compound  space group  method  mean electron mass [m_e]
Ag3BeF5  I4/mcm  r²SCAN  0.47
C18H28CoN6O12  P-1  r2SCAN+rVV10  14.00